Computed values

Within PBEsol+DMFT, Sc2IrCo [Fm-3m] is found to have a largest long-lived d-shell local moment in the paramagnetic state of 0.383 μ_B and a largest instantaneous d-shell magnetic moment of 1.461 μ_B.
Within PBEsol+DMFT, the point defect Al_Nb in L12 NbRu3 (25% Al) is found to have a largest long-lived d-shell local moment in the paramagnetic state of 0.167 μ_B and a largest instantaneous d-shell magnetic moment of 1.701 μ_B.
Within PBEsol+DMFT, tetragonal MnFe2PdNi2 [P4mm, No. 99] is found to have a largest long-lived d-shell local moment in the paramagnetic state of 3.466 μ_B and a largest instantaneous d-shell magnetic moment of 3.634 μ_B.
Within PBEsol+DMFT, orthorhombic InNiO3 [Pnma, No. 62] is found to have a largest long-lived d-shell local moment in the paramagnetic state of 0.696 μ_B, a largest instantaneous d-shell magnetic moment of 1.394 μ_B and a ratio of the quasiparticle effective mass to the band mass of 2.817.
trigonal V2W3CN4 [P3m1, No. 156] was studied in PBEsol+DMFT, where its largest long-lived d-shell local moment in the paramagnetic state equals 0.157 μ_B and its largest instantaneous d-shell magnetic moment equals 1.723 μ_B.
tetragonal HfTi3Cr2Ir2 [I4mm, No. 107] was studied in PBEsol+DMFT, where its largest long-lived d-shell local moment in the paramagnetic state equals 0.530 μ_B, its largest instantaneous d-shell magnetic moment equals 2.046 μ_B and its ratio of the quasiparticle effective mass to the band mass equals 1.360.
The point defect Al_Si in tetragonal CaRh2Si2 [I4/mmm, No. 139] (1 in 10) was studied in PBEsol+DMFT, where its largest long-lived d-shell local moment in the paramagnetic state equals 0.054 μ_B and its largest instantaneous d-shell magnetic moment equals 1.140 μ_B.
Co substituting for Ni in MgNi2 [Fd-3m] (1 in 16) was studied in PBEsol+DMFT, where its largest long-lived d-shell local moment in the paramagnetic state equals 0.649 μ_B and its largest instantaneous d-shell magnetic moment equals 1.509 μ_B.